First-principles data

Au4HgP10 in R3m / r2SCAN meta-GGA / field gradient Vzz (Hg) -10.1 ×10²¹ V/m² / field gradient's asymmetry (Hg) 0.00 / quadrupole coupling size (Hg) 94.9 MHz / highest NQR line (Hg) 47.4 MHz